First-principles data

The recoil ejection of ZnCl2 from the surface of OH-bearing amorphous InGaZnO4 in reconstructed form, with HCl added at 6.9 per nm² (ZnCl2 with 2 Zn-Cl bonds to the surface given 2.843 eV of translational energy straight out along the normal, its Zn starting 2.13 Å under the highest atom, single run in a 1.16 nm² cell at 0 K) was studied in r2SCAN molecular dynamics (remark: may be off, as the trajectory didn't conserve energy well; a learned potential made the glass), where its magnetic moment within the ZnCl2's atomic spheres (at 343.3 fs) equals 0.00 μB.